DFT results

[r²SCAN] LiNaBi2Se4 (P2/m): volume = 25.6 Å³ per atom
[r2SCAN+D3(BJ)] tetrabromosilane (C2/c), at 8 GPa (remark: doubtful): hole mass (harmonic mean over directions) = 1.198 m_e